- non-crystalline germanium-tellurium-selenium (23 at.% Ge, 48 at.% Te and 29 at.% Se): r²SCAN+rVV10 (remark: a learned potential made the glass) harmonic lattice specific heat CV at 100 K 0.186 J/(g K), harmonic lattice specific heat CV at 150 K 0.214 J/(g K), harmonic lattice specific heat CV at 200 K 0.227 J/(g K), harmonic lattice specific heat CV at 250 K 0.234 J/(g K), harmonic lattice specific heat CV at room temperature 0.238 J/(g K), harmonic lattice specific heat CV at 400 K 0.242 J/(g K)
- non-crystalline Zr-Si-Ta-O (cation ratio Zr:Si:Ta = 55:36:9): r²SCAN+rVV10 (remark: a learned potential made the glass) harmonic lattice specific heat CV at 100 K 0.187 J/(g K), harmonic lattice specific heat CV at 150 K 0.289 J/(g K), harmonic lattice specific heat CV at 200 K 0.370 J/(g K), harmonic lattice specific heat CV at 250 K 0.434 J/(g K), harmonic lattice specific heat CV at room temperature 0.483 J/(g K), harmonic lattice specific heat CV at 400 K 0.550 J/(g K)
- non-crystalline Si/Ta-doped HfO2 (10 cation % Si and 5 cation % Ta): r²SCAN+rVV10 (remark: a learned potential made the glass) harmonic lattice specific heat CV at 500 K 0.339 J/(g K), harmonic lattice specific heat CV at 600 K 0.352 J/(g K)
- amorphous Al56Ti29Sc15 oxide: r²SCAN+rVV10 (remark: a learned potential made the glass) harmonic lattice specific heat CV at 100 K 0.227 J/(g K), harmonic lattice specific heat CV at 150 K 0.390 J/(g K), harmonic lattice specific heat CV at 200 K 0.530 J/(g K), harmonic lattice specific heat CV at 250 K 0.641 J/(g K), harmonic lattice specific heat CV at room temperature 0.726 J/(g K), harmonic lattice specific heat CV at 400 K 0.840 J/(g K)
- non-crystalline Hf-Ta-O (cation ratio Hf:Ta = 56:44): r²SCAN+rVV10 (remark: a learned potential made the glass) harmonic lattice specific heat CV at 500 K 0.330 J/(g K), harmonic lattice specific heat CV at 600 K 0.342 J/(g K)
- non-crystalline germanium-tellurium-selenium (20 at.% Ge, 21 at.% Te and 59 at.% Se): r²SCAN+rVV10 (remark: a learned potential made the glass) harmonic lattice specific heat CV at 500 K 0.278 J/(g K), harmonic lattice specific heat CV at 600 K 0.280 J/(g K)
- non-crystalline germanium-tellurium-selenium (36 at.% Ge, 35 at.% Te and 29 at.% Se): r²SCAN+rVV10 (remark: a learned potential made the glass) harmonic lattice specific heat CV at 500 K 0.262 J/(g K), harmonic lattice specific heat CV at 600 K 0.263 J/(g K)
- non-crystalline Hf19.7Zr11.3Al4.2O57.6N7.1: r²SCAN+rVV10 (remark: a learned potential made the glass) harmonic lattice specific heat CV at 500 K 0.389 J/(g K), harmonic lattice specific heat CV at 600 K 0.403 J/(g K)
- non-crystalline Ge-Ta-Zr-Te-O (cation ratio Ge:Ta:Zr:Te = 59:31:5:5): r²SCAN+rVV10 (remark: a learned potential made the glass) harmonic lattice specific heat CV at 100 K 0.169 J/(g K), harmonic lattice specific heat CV at 150 K 0.247 J/(g K), harmonic lattice specific heat CV at 200 K 0.308 J/(g K), harmonic lattice specific heat CV at 250 K 0.355 J/(g K), harmonic lattice specific heat CV at room temperature 0.391 J/(g K), harmonic lattice specific heat CV at 400 K 0.441 J/(g K)
- non-crystalline Sc6.6O63.6Al11.9Si17.9: r²SCAN+rVV10 (remark: a learned potential made the glass) harmonic lattice specific heat CV at 100 K 0.254 J/(g K), harmonic lattice specific heat CV at 150 K 0.411 J/(g K), harmonic lattice specific heat CV at 200 K 0.543 J/(g K), harmonic lattice specific heat CV at 250 K 0.651 J/(g K), harmonic lattice specific heat CV at room temperature 0.738 J/(g K), harmonic lattice specific heat CV at 400 K 0.866 J/(g K)
- amorphous iron-nickel-silicon-boron (57 at.% Fe, 12 at.% Ni, 17 at.% Si and 14 at.% B): r²SCAN (remark: a learned potential made the glass) harmonic lattice specific heat CV at 100 K 0.238 J/(g K), harmonic lattice specific heat CV at 150 K 0.344 J/(g K), harmonic lattice specific heat CV at 200 K 0.408 J/(g K), harmonic lattice specific heat CV at 250 K 0.449 J/(g K), harmonic lattice specific heat CV at room temperature 0.475 J/(g K), harmonic lattice specific heat CV at 400 K 0.505 J/(g K)
- non-crystalline Si-Sr-Zr-Al-O (cation ratio Si:Sr:Zr:Al = 57:22:15:6): r²SCAN+rVV10 (remark: a learned potential made the glass) harmonic lattice specific heat CV at 500 K 0.721 J/(g K), harmonic lattice specific heat CV at 600 K 0.759 J/(g K)